formula & symmetry & case & theory & remark & result \\
\hline
V$_{3}$Mo intermetallic & Cmcm & (010) surface, 8.4 Å film & DFT (r2SCAN) & - & surface energy 2.72 J/m2 \\
ScTeI & P3m1 & neutral Te-on-I antisite, 27-atom cell & DFT (LDA) & doubtful & net spin moment of the cell 0.001 μB; largest spin moment on one atom 0.000 μB \\
Mn$_{2}$Co$_{3}$Al intermetallic & Cmmm & (010) surface, 11.9 Å film & DFT (r2SCAN) & - & surface energy 2.73 J/m2 \\
AsLa$_{2}$P (11$\bar{2}$0) surface & R$\bar{3}$m & 8.5 Å film & DFT-PBEsol & - & computed band gap 0.15 eV \\
Ni$_{4}$Au$_{2}$CuAg$_{2}$ intermetallic & C2/m & - & DFT (r2SCAN) & - & formation energy 0.16 eV/atom \\
tantalum tungsten selenide Ta$_{4}$WSe$_{10}$ & - & Ta-site Bi ($\mathrm{Bi_{Ta}}$) (site 4 of 4) in a sheet, 1 in 8 & HISS & - & density of states within about 0.4 eV of the Fermi level 0.238 states/eV per atom \\
MoNbS$_{3}$Se & P1 & Se-site Sb ($\mathrm{Sb_{Se}}$), 1 in 6 & DFT (r2SCAN) & doubtful: it includes the strain energy of another functional's geometry & substitution energy 1.75 eV \\
Mg$_{5}$Zr$_{3}$Ta intermetallic & Imm2 & - & DFT-PBEsol & - & longitudinal speed of sound in a polycrystal 4.587 km/s; transverse speed of sound in a polycrystal 2.564 km/s; elastic Debye temperature 305.6 K \\